Computed values

an adlayer of N(CH3)2 on Si-terminated PtSi(011) (axes b < a < c) (1.58 nm² cell) was studied in optB88-vdW//rev-vdW-DF2 (remark: not checked against measurements), where its average formation energy per adsorbate at a coverage of 0.6 nm⁻², relative to gas-phase CH<sub>4</sub>, NH<sub>3</sub> and H<sub>2</sub> equals 0.40 eV, its average formation energy per adsorbate at a coverage of 1.9 nm⁻², relative to gas-phase CH<sub>4</sub>, NH<sub>3</sub> and H<sub>2</sub> equals 0.38 eV, its average formation energy per adsorbate at a coverage of 2.5 nm⁻², relative to gas-phase CH<sub>4</sub>, NH<sub>3</sub> and H<sub>2</sub> equals 0.38 eV, its average formation energy per adsorbate at a coverage of 3.2 nm⁻², relative to gas-phase CH<sub>4</sub>, NH<sub>3</sub> and H<sub>2</sub> equals 0.39 eV, its average formation energy per adsorbate at a coverage of 3.8 nm⁻², relative to gas-phase CH<sub>4</sub>, NH<sub>3</sub> and H<sub>2</sub> equals 0.40 eV and its average formation energy per adsorbate at a coverage of 4.4 nm⁻², relative to gas-phase CH<sub>4</sub>, NH<sub>3</sub> and H<sub>2</sub> equals 0.45 eV.

Within rev-vdW-DF2, N-adatom-covered TiSi(210) (Si-terminated, axes b < c < a) (supercell area of 0.97 nm²) (remark: not checked against measurements; the surface itself rearranges; lies above a mixture of thinner and denser layers in rev-vdW-DF2; may be far too high, as forms that rebuild the surface were set aside) is found to have a mean energy of formation per adsorbate from N<sub>2</sub>(g) at 12.3 per nm² of -0.95 eV.

atomic Ir adsorbed on Si-terminated IrSi(011) (axes b < a < c) (supercell area of 1.57 nm²) was studied in r2SCAN+rVV10//rev-vdW-DF2 (remark: not checked against measurements), where its E<sub>form</sub> per adsorbate (mean, 0.6 nm⁻², μ_Ir = bulk Ir) equals 1.33 eV, its E<sub>form</sub> per adsorbate (mean, 17.8 nm⁻², μ_Ir = bulk Ir) equals 0.53 eV and its E<sub>form</sub> per adsorbate (mean, 19.1 nm⁻², μ_Ir = bulk Ir) equals 0.55 eV.

Within RPBE//rev-vdW-DF2, adsorbed layer of Ni atoms on Si-terminated NiSi<sub>2</sub>(111) (supercell area of 1.15 nm²) (remark: not checked against measurements; lies above a mixture of thinner and denser layers in rev-vdW-DF2) is found to have an E<sub>form</sub> per adsorbate (mean, 5.2 nm⁻², μ_Ni = bulk Ni) of -0.28 eV.